DFT results

Compound & Symmetry & System & Theory & Remark & Surface energy [J/m2] \\
\hline
Ba16LaAg8Sc7O32 & I4/mmm & (111) surface & r2SCAN & - & 0.81 \\
AlGeP & #156 & (01-14)-oriented surface & r2SCAN+rVV10 & may be polar & 1.21 \\
Ag13Ga5 & Pm & (10-2) surface & r2SCAN & - & 0.92 \\
Ag2ZnSnS4 & I-42m & (001) surface & r2SCAN+rVV10 & - & 0.51 \\